Formula; Space group; Functional; Remark; top zone-centre optical mode [cm^-1]
CMoTi; R3m; PBEsol; without LO-TO splitting; 693
AlAsBN; R3m; PET-OMat-S (machine-learned potential); without LO-TO splitting; 833
Li5Zr2; R-3m; PW91; without LO-TO splitting; 414
A15 SbV3; Pm-3n; PBE; without LO-TO splitting; 265